DFT results

atomic N adsorbed on Ru(0001) precovered with 1.3 dmpd per nm², 1.59 nm² cell, dmpd: 2,4-dimethylpentadienyl by r2SCAN+rVV10//rev-vdW-DF2 (remark: the same calculation in rev-vdW-DF2 missed its lab check on clean surfaces; the clean surface's cell may differ in width) -> change in adsorption energy from the clean surface (positive if weaker) -0.01 eV